Crystal  Symmetry  Case  Method  Remark  Result
GaAl3N4  R3m  -2% biaxial strain in the (0001) plane  BEEF-vdW  -  atomic volume 10.6 Å3/atom
MgTiRuIr  No. 216  (111) in-plane biaxial strain of -2%  OFR2  -  N(E) within ~0.2 eV of EF 0.669 states/eV per atom; ⟨vF⟩ 4.549 10⁵ m/s; energy relative to the unstrained structure 13.07 meV per atom; average in-plane normal stress (+ tensile, − compressive) -7.182 GPa
CsNbO3  No. 160  -  HSE06  -  theoretical energy gap 4.37 eV
ZrTiWSi6  No. 3  -  WC  -  theoretical energy gap 0.00 eV
Hf2GaP  No. 194  -  MACE-MPA-0 (machine-learned potential)  -  atomic volume 19.2 Å3/atom
Ga3NP2  No. 44  with the lattice vectors of Al3NP2  r2SCAN  -  average distance from each atom to its closest neighbor 2.086 Å; mean distance between the Ga site and its first-shell neighbors 2.007 Å
BaOBr  C2/m  -  HSE06+BSE  -  binding energy of the first direct exciton 2.347 eV
RbNaIn2Si2  No. 99  with the lattice vectors of KNaIn2Si2  HSE06  -  N(E) within ~0.2 eV of EF 0.126 states/eV per atom
Sr2Mg2PdPtSi4  No. 21  (100) in-plane biaxial strain of +2.25%  r2SCAN+SOC  -  atomic volume 20.1 Å3/atom
MgNiP  P4/nmm  -  PET-OMat-S (machine-learned potential)  -  ΔEf -0.59 eV/atom
MnGaSn  No. 107  (001) in-plane biaxial strain of +1.5%  PBEsol+SOC  -  net magnetization 0.00 μ_B/atom
Pt4Ni  No. 12  -  optPBE-vdW  -  atomic volume 15.1 Å3/atom
Mg3Hf4Zr2  No. 2  4 GPa  HISS  -  atomic volume 22.1 Å3/atom
YTlPbI6  No. 149  -  r2SCAN  without LO-TO splitting  highest-frequency Γ mode without LO–TO splitting 155 cm⁻¹
Ti4AuAg  No. 65  -  LDA  -  min. optical phonon freq. at Γ (imag. as negative) 72.05 cm⁻¹
CdHg6S7  No. 160  -  PET-MAD-S 1.6 (machine-learned potential)  -  C44 10.09 GPa; VRH Poisson's ratio 0.400; longitudinal sound velocity vl (polycrystalline) 3.170 km s⁻¹; polycrystalline transverse sound velocity 1.293 km s⁻¹; ΘD (elastic) 147.1 K